At the HISS level, the (010) facet of tantalum diarsenide in C2/m, no. 12 (10.1 Å slab) shows an E_vac − E_F of 4.75 eV.